Q: What does LDA give for trigonal NiZnSn2 in P-3m1, trigonal (at 5 GPa)?
A: The V/N is 17.3 A^3/atom.

Q: What does PBEsol give for Ga2CO in P3m1 (-1% uniaxial strain along [11-20])?
A: The V/N is 12.3 A^3/atom.